{"compound": "MoAl4", "space_group": "Cm", "method": "SevenNet-l3i5 (machine-learned potential)", "ΔH_f [eV/atom]": -0.3}
{"compound": "BaCaCdPAs", "space_group": "Cmc21", "method": "r²SCAN", "ΔH_f [eV/atom]": -1.2}
{"compound": "BaCoRhGe2", "space_group": "I-4m2", "method": "LDA", "remark": "doubtful: it includes the strain energy of another functional's geometry", "ΔH_f [eV/atom]": -0.6}
{"compound": "La2LuNiAl3Ge2", "space_group": "Amm2", "method": "PBEsol", "ΔH_f [eV/atom]": -0.7}
{"compound": "Zr2TiNbN4", "space_group": "P4mm", "method": "rev-vdW-DF2", "remark": "doubtful: it includes the strain energy of another functional's geometry", "ΔH_f [eV/atom]": -1.8}
{"compound": "La4Co2Sn5", "space_group": "C2/m", "method": "LDA", "remark": "doubtful: it includes the strain energy of another functional's geometry", "ΔH_f [eV/atom]": -0.6}
{"compound": "Zr4CoGa", "space_group": "P4/mcc", "method": "HSE06", "remark": "doubtful: it includes the strain energy of another functional's geometry", "ΔH_f [eV/atom]": -0.2}
{"compound": "NaTaN2", "space_group": "I-42d", "method": "HSE06", "ΔH_f [eV/atom]": -0.9}
{"compound": "TiTaMoIr", "space_group": "F-43m", "method": "PET-MAD-S 1.6 (machine-learned potential)", "ΔH_f [eV/atom]": -0.6}
{"compound": "Mn2CuCoSe4", "space_group": "P-42m", "method": "WC", "remark": "doubtful: it includes the strain energy of another functional's geometry", "ΔH_f [eV/atom]": -0.3}
{"compound": "NiOsAl4B4", "space_group": "P4/m", "method": "HSE06", "remark": "doubtful: it includes the strain energy of another functional's geometry", "ΔH_f [eV/atom]": -0.2}
{"compound": "ordered Cd0.25Hg0.75Se0.75Te0.25", "space_group": "R3m", "method": "HSE06", "ΔH_f [eV/atom]": -0.4}